First-principles data

| formula | space group | case | method | remark | result |
|---|---|---|---|---|---|
| the reaction cyclo[C(C)CHCHCHCHCH]* → CHCHCHCHCHCC* on Mo(110) | - | - | r2SCAN+rVV10//rev-vdW-DF2 | the same calculation in rev-vdW-DF2 missed its lab check | activation barrier from the adsorbed reactant 0.79 eV |
| BN | F-43m | Co on B's site, charge -1, 3 unpaired electrons, no free-carrier scattering, 1e20 defects/cm³, 300 K, relaxation-time approximation | HSE06 (partly with r2SCAN force constants) + T-matrix and Boltzmann transport | the same calculation in r2SCAN missed its lab check on dopants that give free carriers; the defect's scattering is probably a little low; leaves out scattering by the defect's spin or reorientation | phonon frequency (below which 50% of the heat is carried) 10 THz; phonon mean free path (below which 50% of the heat is carried) 110 nm |
| GaSb | F-43m | inclusion of four hexagonally stacked layers on (111), both faces together, repeated every 57 Å | TASK on r2SCAN geometries | not checked against measurements; a shift away from the gap comes only from the repetition | calculated band gap narrowing 0.029 eV; valence band edge relative to the perfect crystal's 0.044 eV; conduction band edge relative to the perfect crystal's 0.016 eV |
| 4H-SiC | P63mc | interstitial Cu | DD-RSH-CAM | a lower state may be missing; this method missed its lab check | highest stable charge 1 e; lowest stable charge 0.00 e |